First-principles data

| compound | system | functional | remark | log10 γ (reaction probability per gas-phase collision with the surface, no blocking by the layer, 300 °C) |
|---|---|---|---|---|
| reaction Mo(CH2CHCH2)Cp(CO)2* → Mo(CH2CHCH2)(CO)2* + (Cp)* on Mo(110) precovered with 1.7 CH2CHCH2 per nm² | periodic surface cell of 1.75 square nanometres | harmonic transition-state theory on rev-vdW-DF2 | this method missed its lab check on clean surfaces' barriers; a lower path may have been missed; only an estimate, as no saddle converged; may be too fast, as any rise to the separated fragments isn't counted; DFT didn't follow the whole path | 0.0 |